compound; symmetry; case; functional; remark; volume [Å³/atom]
tetragonal YSc4Ir5; P4/mmm, No. 123; +1.6% biaxial strain parallel to (001); PET-OMat-S (machine-learned potential); -; 17.7
triclinic C6H11NSe5; P1, No. 1; -; r2SCAN+D3(BJ)-ATM; -; 12.9
cubic TiRu7; Fm-3m, No. 225; -; SOGGA; -; 13.4
Hf4FeIr3; I4/mmm; -; r²SCAN; doubtful; 17.1
triclinic CuV2O6; P-1, No. 2; -; PBEsol; -; 12.7
BaPd2AsSb; I4/mmm; -; PBEsol; -; 22.2
orthorhombic RuNiCu; Imm2, No. 44; -; r²SCAN; -; 12.0
hexagonal La3Zn4Si2; P-62m, No. 189; -; OFR2; -; 21.5